Relaxed structures from a DFT study of an adlayer of acac on Al/Ru-terminated RuAl(110)

They can include metastable forms and reference structures, such as a clean host or a free molecule. Learned potentials proposed many of the starting structures, and made any amorphous part.

A slab (Al56C20H28O8Ru56), relaxed in rev-vdW-DF2 with the first 56 atoms held:
168
Lattice="14.6617 0 0 -4.8872 12.0953 0 0 0 27.5" pbc="T T F"
Al 3.665 0 6
Al 10.996 0 6
Ru 1.222 0.864 6
Ru 8.553 0.864 6
Al 6.109 1.728 6
Al 13.44 1.728 6
Ru 3.665 2.592 6
Ru 10.996 2.592 6
Al 1.222 3.456 6
Al 8.553 3.456 6
Ru -1.222 4.32 6
Ru 6.109 4.32 6
Al 3.665 5.184 6
Al 10.996 5.184 6
Ru 1.222 6.048 6
Ru 8.553 6.048 6
Al -1.222 6.912 6
Al 6.109 6.912 6
Ru 3.665 7.776 6
Ru 10.996 7.776 6
Al 1.222 8.639 6
Al 8.553 8.639 6
Ru -1.222 9.503 6
Ru 6.109 9.503 6
Al -3.665 10.367 6
Al 3.665 10.367 6
Ru 1.222 11.231 6
Ru 8.553 11.231 6
Al 0 0 8.116
Al 7.331 0 8.116
Ru 4.887 0.864 8.116
Ru 12.218 0.864 8.116
Al 2.444 1.728 8.116
Al 9.774 1.728 8.116
Ru 0 2.592 8.116
Ru 7.331 2.592 8.116
Al 4.887 3.456 8.116
Al 12.218 3.456 8.116
Ru 2.444 4.32 8.116
Ru 9.774 4.32 8.116
Al 0 5.184 8.116
Al 7.331 5.184 8.116
Ru -2.444 6.048 8.116
Ru 4.887 6.048 8.116
Al 2.444 6.912 8.116
Al 9.774 6.912 8.116
Ru 0 7.776 8.116
Ru 7.331 7.776 8.116
Al -2.444 8.639 8.116
Al 4.887 8.639 8.116
Ru 2.444 9.503 8.116
Ru 9.774 9.503 8.116
Al 0 10.367 8.116
Al 7.331 10.367 8.116
Ru -2.444 11.231 8.116
Ru 4.887 11.231 8.116
Al 8.541 3.447 10.139
Al 10.998 0.021 10.219
Ru 1.242 0.872 10.222
Ru 8.548 0.851 10.196
Al 6.114 1.73 10.171
Al 13.451 1.712 10.202
Ru 11.007 2.596 10.241
Al 1.24 3.464 10.249
Ru 6.119 4.326 10.188
Al 3.675 5.187 10.153
Al 10.972 5.168 10.244
Ru 8.558 6.037 10.237
Al -1.223 6.926 10.228
Al 6.133 6.915 10.227
Ru 3.679 7.791 10.193
Ru 10.946 7.779 10.239
Al 1.219 8.648 10.221
Al 8.509 8.631 10.212
Ru -1.206 9.514 10.231
Ru 6.095 9.516 10.249
Al -3.667 10.376 10.155
Al 3.667 10.391 10.242
Ru 1.216 11.241 10.225
Ru 8.553 11.224 10.22
Ru 3.667 2.589 10.256
Ru -1.217 4.328 10.279
Ru 1.19 6.035 10.259
Al -1.239 12.079 10.259
Al 9.744 1.653 12.245
Ru 7.334 2.632 12.239
Al 2.449 6.918 12.202
Al -2.415 8.621 12.217
Ru 9.826 9.467 12.247
Al 7.248 10.601 12.236
Al 0.002 0.02 12.261
Al 7.316 0.061 12.284
Ru 12.252 0.974 12.341
Ru 0.146 2.523 12.337
Al 4.939 3.414 12.3
Al 7.295 5.246 12.33
Ru 4.883 5.95 12.259
Ru 12.085 6.014 12.342
Ru 0.022 7.812 12.342
Al 4.933 8.475 12.31
Ru 2.509 9.514 12.292
Al 0.09 10.36 12.318
Ru 4.895 0.779 12.355
Al 2.483 1.696 12.388
Al 12.276 3.532 12.353
Ru 9.625 4.185 12.395
Ru 2.529 4.393 12.384
Al 9.685 6.837 12.401
Ru 7.323 7.834 12.447
Ru -2.522 11.138 12.41
Al -0.134 5.27 12.451
Ru 4.826 11.241 12.489
O 7.947 9.55 13.65
O -0.544 3.922 13.789
O 3.897 8.897 13.839
O 3.701 1.735 13.917
O 11.762 2.629 13.884
O 0.629 6.221 13.901
O 10.853 6.805 13.94
O -0.365 9.656 13.971
C 10.481 3.112 14.231
C 1.821 5.546 14.23
C 6.732 9.074 14.184
C 4.163 0.489 14.319
C 0.548 3.294 14.321
C 11.362 5.561 14.312
C 4.369 10.124 14.316
C -1.612 10.162 14.33
C 5.793 10.273 14.27
C 1.775 4.104 14.369
C 10.289 4.531 14.381
C -1.812 11.579 14.386
H 9.742 1.156 14.817
H 2.848 7.344 14.936
H 2.572 3.67 14.984
H 9.449 4.811 15.036
H -2.445 8.257 14.975
H 6.205 11.032 14.954
H -2.672 11.887 15.003
C 9.775 2.189 15.199
C 2.667 6.303 15.235
H 2.46 10.636 15.155
H 5.944 1.263 15.28
H -0.647 1.762 15.255
H -1.482 6.265 15.302
C -2.359 9.294 15.31
H 8.746 2.524 15.389
H 3.637 5.804 15.376
H 7.676 7.521 15.354
C 3.521 10.66 15.438
C 5.13 0.551 15.476
C 0.253 2.356 15.465
C 12.313 5.615 15.488
C 6.892 8.286 15.461
H -3.371 9.683 15.489
H 1.105 1.683 15.641
H 12.68 4.604 15.705
H 5.944 7.786 15.707
H 0.666 11.651 15.665
H 3.794 11.686 15.711
H 10.342 2.18 16.148
H 2.126 6.316 16.199
H 7.166 8.959 16.296
H -1.797 9.297 16.264
H 3.654 10.016 16.328
H 4.588 0.87 16.387
H 0.089 2.941 16.389
H 11.764 5.986 16.374

A slab (Al56C20H28O8Ru56), relaxed in rev-vdW-DF2 with the first 56 atoms held:
168
Lattice="14.6617 0 0 -4.8872 12.0953 0 0 0 27.5" pbc="T T F"
Al 3.665 0 6
Al 10.996 0 6
Ru 1.222 0.864 6
Ru 8.553 0.864 6
Al 6.109 1.728 6
Al 13.44 1.728 6
Ru 3.665 2.592 6
Ru 10.996 2.592 6
Al 1.222 3.456 6
Al 8.553 3.456 6
Ru -1.222 4.32 6
Ru 6.109 4.32 6
Al 3.665 5.184 6
Al 10.996 5.184 6
Ru 1.222 6.048 6
Ru 8.553 6.048 6
Al -1.222 6.912 6
Al 6.109 6.912 6
Ru 3.665 7.776 6
Ru 10.996 7.776 6
Al 1.222 8.639 6
Al 8.553 8.639 6
Ru -1.222 9.503 6
Ru 6.109 9.503 6
Al -3.665 10.367 6
Al 3.665 10.367 6
Ru 1.222 11.231 6
Ru 8.553 11.231 6
Al 0 0 8.116
Al 7.331 0 8.116
Ru 4.887 0.864 8.116
Ru 12.218 0.864 8.116
Al 2.444 1.728 8.116
Al 9.774 1.728 8.116
Ru 0 2.592 8.116
Ru 7.331 2.592 8.116
Al 4.887 3.456 8.116
Al 12.218 3.456 8.116
Ru 2.444 4.32 8.116
Ru 9.774 4.32 8.116
Al 0 5.184 8.116
Al 7.331 5.184 8.116
Ru -2.444 6.048 8.116
Ru 4.887 6.048 8.116
Al 2.444 6.912 8.116
Al 9.774 6.912 8.116
Ru 0 7.776 8.116
Ru 7.331 7.776 8.116
Al -2.444 8.639 8.116
Al 4.887 8.639 8.116
Ru 2.444 9.503 8.116
Ru 9.774 9.503 8.116
Al 0 10.367 8.116
Al 7.331 10.367 8.116
Ru -2.444 11.231 8.116
Ru 4.887 11.231 8.116
Al 8.539 3.46 10.144
Al 3.666 5.181 10.149
Al 10.984 0.005 10.223
Ru 1.249 0.87 10.221
Ru 8.529 0.869 10.173
Al 6.103 1.734 10.167
Al 13.459 1.713 10.2
Ru 11.015 2.593 10.241
Al 1.24 3.467 10.247
Ru 6.111 4.322 10.186
Al 10.973 5.164 10.236
Ru 8.561 6.051 10.242
Al -1.218 6.936 10.232
Al 6.125 6.898 10.192
Ru 3.667 7.785 10.191
Ru 10.946 7.775 10.24
Al 1.225 8.66 10.229
Ru -1.202 9.523 10.236
Ru 6.108 9.503 10.245
Al -3.679 10.365 10.167
Al 3.672 10.388 10.237
Ru 1.234 11.248 10.22
Ru 8.544 11.226 10.235
Ru 3.662 2.584 10.255
Ru -1.216 4.33 10.279
Ru 1.189 6.042 10.26
Al 8.519 8.625 10.262
Al -1.231 12.08 10.258
Al 9.719 1.681 12.222
Ru 7.315 2.608 12.237
Ru 4.874 5.931 12.246
Al 2.444 6.927 12.206
Al 4.941 8.458 12.242
Al -2.447 8.638 12.206
Al 7.348 0.035 12.283
Al 0.009 0.054 12.258
Ru 12.216 0.971 12.325
Ru 0.154 2.535 12.34
Al 4.925 3.412 12.294
Al 7.305 5.198 12.325
Ru 12.089 6.014 12.323
Ru 0.03 7.839 12.347
Ru 9.756 9.531 12.319
Al 0.114 10.378 12.312
Al 7.269 10.548 12.294
Ru 4.92 0.788 12.351
Al 2.497 1.7 12.4
Al 12.296 3.528 12.368
Ru 9.651 4.208 12.381
Ru 2.523 4.395 12.389
Al -0.131 5.292 12.446
Al 9.688 6.891 12.413
Ru 2.557 9.545 12.352
Ru -2.507 11.159 12.401
Ru 4.897 11.225 12.389
Ru 7.318 7.732 12.467
O -0.549 3.935 13.78
O 3.994 8.972 13.803
O 8.232 10.065 13.828
O 3.733 1.728 13.934
O 11.739 2.626 13.884
O 0.624 6.235 13.904
O 10.89 6.82 13.924
O -0.35 9.645 13.948
C 5.174 9.792 14.059
C 10.466 3.134 14.222
C 1.818 5.558 14.226
C 6.261 8.697 14.213
C 4.199 0.477 14.312
C 0.539 3.305 14.324
C 11.387 5.57 14.299
C 7.684 8.864 14.296
C -1.587 10.155 14.325
C 1.767 4.116 14.375
C 10.3 4.556 14.371
C -1.78 11.571 14.382
H 9.65 1.197 14.798
H 2.886 7.356 14.884
H 5.886 7.919 14.896
H 2.563 3.681 14.991
H 9.458 4.852 15.017
H -2.434 8.259 14.98
H -2.634 11.882 15.005
C 9.72 2.228 15.176
C 2.684 6.325 15.206
H 9.513 8.191 15.239
H 5.974 1.27 15.259
H -0.665 1.778 15.254
H -1.455 6.261 15.296
C -2.322 9.294 15.318
C 4.992 10.592 15.335
H 4.105 11.24 15.266
C 5.206 0.505 15.438
H 8.703 2.601 15.358
H 3.645 5.811 15.356
C 0.234 2.371 15.468
C 12.333 5.621 15.48
C 8.442 8.274 15.458
H -3.32 9.706 15.526
H 5.879 11.211 15.534
H 0.803 11.618 15.534
H 1.083 1.696 15.65
H 12.687 4.607 15.705
H 8.056 7.276 15.708
H 10.275 2.192 16.132
H 2.149 6.377 16.173
H 4.841 9.898 16.184
H 8.312 8.929 16.34
H -1.736 9.283 16.255
H 4.688 0.732 16.39
H 0.066 2.958 16.39
H 11.783 6.002 16.361

A slab (Al56C20H28O8Ru56), relaxed in rev-vdW-DF2 with the first 56 atoms held:
168
Lattice="14.6617 0 0 -4.8872 12.0953 0 0 0 27.5" pbc="T T F"
Al 3.665 0 6
Al 10.996 0 6
Ru 1.222 0.864 6
Ru 8.553 0.864 6
Al 6.109 1.728 6
Al 13.44 1.728 6
Ru 3.665 2.592 6
Ru 10.996 2.592 6
Al 1.222 3.456 6
Al 8.553 3.456 6
Ru -1.222 4.32 6
Ru 6.109 4.32 6
Al 3.665 5.184 6
Al 10.996 5.184 6
Ru 1.222 6.048 6
Ru 8.553 6.048 6
Al -1.222 6.912 6
Al 6.109 6.912 6
Ru 3.665 7.776 6
Ru 10.996 7.776 6
Al 1.222 8.639 6
Al 8.553 8.639 6
Ru -1.222 9.503 6
Ru 6.109 9.503 6
Al -3.665 10.367 6
Al 3.665 10.367 6
Ru 1.222 11.231 6
Ru 8.553 11.231 6
Al 0 0 8.116
Al 7.331 0 8.116
Ru 4.887 0.864 8.116
Ru 12.218 0.864 8.116
Al 2.444 1.728 8.116
Al 9.774 1.728 8.116
Ru 0 2.592 8.116
Ru 7.331 2.592 8.116
Al 4.887 3.456 8.116
Al 12.218 3.456 8.116
Ru 2.444 4.32 8.116
Ru 9.774 4.32 8.116
Al 0 5.184 8.116
Al 7.331 5.184 8.116
Ru -2.444 6.048 8.116
Ru 4.887 6.048 8.116
Al 2.444 6.912 8.116
Al 9.774 6.912 8.116
Ru 0 7.776 8.116
Ru 7.331 7.776 8.116
Al -2.444 8.639 8.116
Al 4.887 8.639 8.116
Ru 2.444 9.503 8.116
Ru 9.774 9.503 8.116
Al 0 10.367 8.116
Al 7.331 10.367 8.116
Ru -2.444 11.231 8.116
Ru 4.887 11.231 8.116
Al 8.531 3.441 10.144
Al 3.653 5.18 10.137
Al 11.002 0.019 10.213
Ru 8.552 0.841 10.192
Ru 1.253 0.875 10.215
Al 6.12 1.73 10.169
Al 13.458 1.721 10.204
Ru 11.012 2.598 10.238
Ru 6.101 4.33 10.185
Al 10.977 5.163 10.239
Ru 8.563 6.041 10.244
Al -1.228 6.937 10.232
Al 6.14 6.919 10.218
Ru 3.673 7.778 10.184
Ru 10.932 7.771 10.244
Al 8.512 8.632 10.246
Al 1.223 8.656 10.236
Ru -1.205 9.52 10.236
Al -3.675 10.363 10.168
Ru 1.227 11.239 10.225
Ru 8.562 11.235 10.22
Ru 3.67 2.584 10.257
Al 1.245 3.468 10.25
Ru -1.216 4.336 10.278
Ru 1.181 6.04 10.261
Ru 6.098 9.509 10.255
Al 3.673 10.382 10.253
Al -1.23 12.078 10.256
Al 9.723 1.682 12.235
Ru 7.32 2.609 12.245
Ru 4.843 5.912 12.23
Al 2.427 6.939 12.203
Al -2.465 8.648 12.208
Al 7.277 10.563 12.209
Al 7.333 0.044 12.289
Al 0.021 0.059 12.251
Ru 12.226 0.981 12.324
Ru 0.154 2.542 12.335
Al 4.94 3.39 12.309
Al 7.289 5.186 12.307
Ru 12.072 6.021 12.34
Ru 0.005 7.827 12.347
Al 4.929 8.441 12.255
Ru 2.546 9.52 12.33
Ru 9.73 9.519 12.321
Al 0.107 10.36 12.316
Ru 4.91 0.775 12.356
Al 2.492 1.71 12.394
Al 12.291 3.531 12.361
Ru 9.646 4.202 12.376
Ru 2.534 4.408 12.399
Al 9.669 6.898 12.402
Ru -2.511 11.165 12.397
Al -0.142 5.288 12.45
Ru 7.302 7.792 12.484
Ru 4.869 11.278 12.489
O -0.553 3.93 13.786
O 4.071 8.912 13.841
O 8.272 10.132 13.813
O 3.718 1.732 13.925
O 11.741 2.633 13.882
O 0.609 6.23 13.91
O 10.837 6.819 13.937
C 7.104 9.34 14.019
O -0.374 9.646 13.957
C 10.46 3.125 14.216
C 1.803 5.56 14.235
H 7.465 7.115 14.209
C 5.984 10.356 14.249
C 4.173 0.479 14.314
C 0.538 3.303 14.323
C 11.347 5.571 14.302
C 4.569 10.125 14.317
C -1.621 10.159 14.313
C 1.764 4.118 14.38
C 10.271 4.546 14.367
C -1.809 11.577 14.381
H 9.697 1.176 14.798
C 7.269 8.114 14.841
H 2.846 7.364 14.904
H 6.341 11.152 14.918
H 2.559 3.687 15
H 9.429 4.825 15.021
H -2.464 8.257 14.955
H -2.664 11.886 15.004
H -0.656 1.765 15.247
C 9.74 2.208 15.18
C 2.656 6.33 15.224
H 2.684 10.659 15.206
H 5.961 1.241 15.272
H -1.494 6.266 15.295
C -2.375 9.295 15.29
H 8.711 2.553 15.361
H 3.623 5.827 15.373
H 6.37 7.866 15.419
C 5.157 0.515 15.459
C 0.24 2.362 15.464
C 12.297 5.622 15.48
H 8.173 8.157 15.466
H -3.387 9.69 15.463
C 3.751 10.641 15.474
H 1.093 1.694 15.645
H 0.706 11.613 15.607
H 12.657 4.609 15.699
H 4.057 11.647 15.785
H 10.299 2.194 16.134
H 2.117 6.37 16.188
H -1.818 9.296 16.247
H 3.877 9.959 16.335
H 4.626 0.799 16.388
H 0.066 2.946 16.387
H 11.748 5.999 16.364

A slab (Al56C25H35O10Ru56), relaxed in rev-vdW-DF2 with the first 56 atoms held:
182
Lattice="14.6617 0 0 -4.8872 12.0953 0 0 0 27.5" pbc="T T F"
Al 3.665 0 6
Al 10.996 0 6
Ru 1.222 0.864 6
Ru 8.553 0.864 6
Al 6.109 1.728 6
Al 13.44 1.728 6
Ru 3.665 2.592 6
Ru 10.996 2.592 6
Al 1.222 3.456 6
Al 8.553 3.456 6
Ru -1.222 4.32 6
Ru 6.109 4.32 6
Al 3.665 5.184 6
Al 10.996 5.184 6
Ru 1.222 6.048 6
Ru 8.553 6.048 6
Al -1.222 6.912 6
Al 6.109 6.912 6
Ru 3.665 7.776 6
Ru 10.996 7.776 6
Al 1.222 8.639 6
Al 8.553 8.639 6
Ru -1.222 9.503 6
Ru 6.109 9.503 6
Al -3.665 10.367 6
Al 3.665 10.367 6
Ru 1.222 11.231 6
Ru 8.553 11.231 6
Al 0 0 8.116
Al 7.331 0 8.116
Ru 4.887 0.864 8.116
Ru 12.218 0.864 8.116
Al 2.444 1.728 8.116
Al 9.774 1.728 8.116
Ru 0 2.592 8.116
Ru 7.331 2.592 8.116
Al 4.887 3.456 8.116
Al 12.218 3.456 8.116
Ru 2.444 4.32 8.116
Ru 9.774 4.32 8.116
Al 0 5.184 8.116
Al 7.331 5.184 8.116
Ru -2.444 6.048 8.116
Ru 4.887 6.048 8.116
Al 2.444 6.912 8.116
Al 9.774 6.912 8.116
Ru 0 7.776 8.116
Ru 7.331 7.776 8.116
Al -2.444 8.639 8.116
Al 4.887 8.639 8.116
Ru 2.444 9.503 8.116
Ru 9.774 9.503 8.116
Al 0 10.367 8.116
Al 7.331 10.367 8.116
Ru -2.444 11.231 8.116
Ru 4.887 11.231 8.116
Al 8.509 3.434 10.136
Al 8.565 8.656 10.124
Al 3.686 0.006 10.201
Ru 1.194 0.875 10.239
Al 6.114 1.704 10.187
Al 13.448 1.757 10.23
Ru 3.682 2.608 10.225
Al 1.216 3.466 10.161
Ru 6.109 4.328 10.197
Al 3.646 5.176 10.246
Al 11.036 5.227 10.202
Ru 1.237 6.052 10.238
Ru 8.548 6.057 10.222
Al -1.223 6.911 10.237
Al 6.099 6.906 10.154
Al 1.192 8.624 10.216
Ru 6.124 9.504 10.185
Al -3.696 10.351 10.242
Al 3.68 10.366 10.159
Ru 8.56 11.243 10.233
Al 6.115 12.083 10.184
Ru 8.58 0.871 10.284
Ru 10.953 2.585 10.314
Ru -1.247 4.315 10.279
Ru 3.645 7.775 10.258
Ru 11.009 7.79 10.262
Ru -1.224 9.513 10.285
Ru 1.236 11.2 10.287
Al 2.41 1.746 12.225
Ru 9.664 4.242 12.165
Ru 7.318 7.898 12.191
Ru 4.904 11.181 12.234
Al 7.313 0.072 12.317
Ru 12.326 0.824 12.286
Ru 4.869 0.98 12.299
Ru 7.361 2.605 12.311
Al 4.986 3.54 12.287
Al 0.035 5.228 12.277
Al 7.258 5.299 12.314
Ru 4.912 6 12.311
Al 9.765 6.864 12.291
Al 4.919 8.628 12.278
Ru 2.531 9.48 12.337
Al 7.311 10.431 12.326
Ru -2.522 11.202 12.314
Al 12.069 3.521 12.384
Ru 2.401 4.258 12.429
Ru -2.435 6.087 12.355
Al 2.484 6.881 12.403
Ru 0.125 7.753 12.401
Al -2.402 8.649 12.366
Ru 9.644 9.385 12.421
Al -0.07 10.519 12.366
Al 9.754 12.077 12.377
Ru -0.006 2.682 12.451
Al 9.835 1.641 12.676
O 11.491 2.163 13.742
O 8.67 5.509 13.658
O -0.349 9.345 13.805
O 1.827 11.105 13.796
O 1.184 0.023 13.898
O 4.578 2.716 13.875
O 12.672 4.452 13.874
O 3.797 6.879 13.902
O -2.897 7.94 14.011
C 9.036 4.243 14.182
O 8.998 1.347 14.325
C 12.569 1.491 14.299
C 3.357 3.223 14.32
C 7.804 3.426 14.303
C -0.832 3.768 14.283
C 4.284 5.644 14.305
C 2.585 10.091 14.349
C -3.223 10.87 14.29
C -0.881 2.325 14.385
C 3.186 4.642 14.392
C 0.515 8.482 14.411
C 10.516 8.469 14.355
C 1.942 8.827 14.447
C 10.333 9.89 14.373
C 7.848 2.027 14.546
H 4.513 11.073 14.489
H 6.959 3.941 14.772
H 2.716 1.284 15.01
H -0.093 1.875 15.003
H 0.259 5.506 14.962
H 2.531 8.089 14.992
H 9.492 10.224 15.001
H 2.368 4.963 15.053
C 3.834 10.431 15.097
H 10.875 4.808 15.213
H 9.731 6.635 15.23
H 6.483 12.043 15.215
H 6.042 6.442 15.302
H -1.377 11.482 15.291
H 6.664 0.41 15.417
C 12.239 0.576 15.449
C 2.765 2.316 15.363
C 9.948 4.248 15.383
C -0.138 4.563 15.357
C 9.799 7.701 15.437
H 4.367 9.51 15.369
C 5.202 5.76 15.501
H -1.036 7.426 15.492
C -2.284 10.892 15.476
C 6.921 1.459 15.589
H 5.994 2.044 15.633
H 10.212 3.21 15.621
H 8.782 8.094 15.582
H 1.764 2.618 15.68
C -0.049 7.872 15.67
H -1.986 9.864 15.709
H 8.213 12.026 15.677
H 0.666 4.008 15.847
H 5.593 4.776 15.791
H 3.608 11.009 16.011
H -0.898 4.813 16.119
H 0.636 7.127 16.092
H 3.431 2.345 16.245
H 9.407 4.67 16.252
H 12.013 1.174 16.353
H 4.624 6.147 16.362
H 10.368 7.833 16.376
H -0.156 8.677 16.423
H -2.815 11.31 16.353
H 7.44 1.536 16.562

A slab (Al56C25H35O10Ru56), relaxed in rev-vdW-DF2 with the first 56 atoms held:
182
Lattice="14.6617 0 0 -4.8872 12.0953 0 0 0 27.5" pbc="T T F"
Al 3.665 0 6
Al 10.996 0 6
Ru 1.222 0.864 6
Ru 8.553 0.864 6
Al 6.109 1.728 6
Al 13.44 1.728 6
Ru 3.665 2.592 6
Ru 10.996 2.592 6
Al 1.222 3.456 6
Al 8.553 3.456 6
Ru -1.222 4.32 6
Ru 6.109 4.32 6
Al 3.665 5.184 6
Al 10.996 5.184 6
Ru 1.222 6.048 6
Ru 8.553 6.048 6
Al -1.222 6.912 6
Al 6.109 6.912 6
Ru 3.665 7.776 6
Ru 10.996 7.776 6
Al 1.222 8.639 6
Al 8.553 8.639 6
Ru -1.222 9.503 6
Ru 6.109 9.503 6
Al -3.665 10.367 6
Al 3.665 10.367 6
Ru 1.222 11.231 6
Ru 8.553 11.231 6
Al 0 0 8.116
Al 7.331 0 8.116
Ru 4.887 0.864 8.116
Ru 12.218 0.864 8.116
Al 2.444 1.728 8.116
Al 9.774 1.728 8.116
Ru 0 2.592 8.116
Ru 7.331 2.592 8.116
Al 4.887 3.456 8.116
Al 12.218 3.456 8.116
Ru 2.444 4.32 8.116
Ru 9.774 4.32 8.116
Al 0 5.184 8.116
Al 7.331 5.184 8.116
Ru -2.444 6.048 8.116
Ru 4.887 6.048 8.116
Al 2.444 6.912 8.116
Al 9.774 6.912 8.116
Ru 0 7.776 8.116
Ru 7.331 7.776 8.116
Al -2.444 8.639 8.116
Al 4.887 8.639 8.116
Ru 2.444 9.503 8.116
Ru 9.774 9.503 8.116
Al 0 10.367 8.116
Al 7.331 10.367 8.116
Ru -2.444 11.231 8.116
Ru 4.887 11.231 8.116
Al 8.511 3.426 10.133
Al 1.212 3.452 10.145
Al 8.555 8.663 10.129
Al 3.684 0.006 10.23
Ru 1.209 0.865 10.242
Al 6.119 1.716 10.234
Al 13.462 1.763 10.233
Ru 3.695 2.594 10.237
Ru 6.129 4.321 10.217
Al 11.054 5.244 10.176
Ru 8.557 6.062 10.221
Al -1.25 6.896 10.192
Al 6.098 6.898 10.154
Al 1.243 8.663 10.186
Ru 6.109 9.497 10.192
Al -3.706 10.357 10.234
Al 3.663 10.36 10.151
Ru 8.545 11.251 10.229
Al 6.089 12.079 10.178
Ru 8.561 0.872 10.262
Ru 10.967 2.595 10.301
Ru -1.231 4.315 10.272
Al 3.664 5.163 10.253
Ru 1.252 6.054 10.276
Ru 3.647 7.758 10.26
Ru 11.007 7.806 10.281
Ru -1.228 9.505 10.311
Ru 1.185 11.213 10.257
Ru 9.716 4.284 12.118
Al 2.441 1.678 12.239
Ru -0.001 7.916 12.226
Ru 7.283 7.888 12.188
Ru 4.855 11.151 12.236
Al 2.418 12.075 12.224
Ru 12.301 0.814 12.266
Al 5.024 3.51 12.281
Al 0.028 5.241 12.307
Al 7.262 5.279 12.293
Ru -2.424 6.048 12.327
Ru 4.911 5.998 12.329
Al 9.762 6.909 12.314
Al 4.877 8.626 12.314
Al 7.28 10.424 12.323
Ru -2.527 11.135 12.323
Al 14.638 0.011 12.352
Ru 4.894 0.935 12.364
Ru 7.414 2.606 12.371
Al 12.104 3.488 12.371
Ru 2.405 4.183 12.395
Ru 9.623 9.425 12.408
Ru 2.464 9.518 12.372
Al 9.838 1.635 12.511
Ru 0.012 2.704 12.496
Al 2.462 6.869 12.498
Al -2.428 8.601 12.482
Al -0.075 10.486 12.505
O 8.779 5.679 13.561
O 11.398 2.155 13.718
O 0.973 6.708 13.75
O 1.209 0.075 13.855
O 4.589 2.701 13.864
O 12.673 4.432 13.875
O 3.795 6.852 13.93
O 8.654 1.487 14.02
C 9.127 4.405 14.127
O -3.083 7.987 14.122
C 0.612 7.977 14.241
O 0.633 10.938 14.185
C 12.463 1.452 14.281
C 3.343 3.179 14.281
C -0.866 3.71 14.333
C 7.829 3.705 14.288
C 4.249 5.6 14.314
C 1.821 8.827 14.335
C -3.282 10.918 14.308
C 13.698 2.259 14.377
C 3.146 4.599 14.356
C 10.345 8.573 14.405
C 10.224 10 14.371
C 1.818 10.25 14.412
C 7.675 2.311 14.498
H 7.07 4.309 14.797
H 2.643 8.358 14.888
H -0.205 1.778 15.008
H 2.303 4.901 14.995
H 9.381 10.393 14.961
H 2.908 1.228 15.056
H 3.218 11.799 15.105
H 6.188 0.89 15.219
H 10.912 5.046 15.193
H 6.317 12.039 15.164
C 2.77 2.274 15.338
C 10.015 4.434 15.345
H 0.152 5.389 15.287
H 9.38 6.823 15.298
H -1.211 7.394 15.288
H -1.397 11.356 15.348
C 12.084 0.549 15.425
H 5.989 6.358 15.373
C 2.796 10.838 15.405
C 6.75 1.773 15.546
H 1.707 2.446 15.522
C -0.243 4.398 15.525
C 5.133 5.687 15.538
C -0.279 7.949 15.452
C 9.543 7.883 15.484
H 3.63 10.135 15.542
C -2.39 10.922 15.527
H 10.335 3.406 15.57
H 8.565 8.37 15.601
H -0.521 8.98 15.732
H 8.029 11.97 15.676
H 6.033 2.55 15.832
H 5.491 4.694 15.838
H -2.26 9.887 15.864
H 0.549 3.798 15.986
H 9.447 4.81 16.216
H 11.854 1.151 16.325
H 3.324 2.45 16.279
H -1.046 4.524 16.274
H 0.28 7.498 16.294
H -2.893 11.48 16.339
H 7.348 1.504 16.434
H 4.533 6.085 16.378
H 10.105 7.98 16.432
H 2.285 10.965 16.378
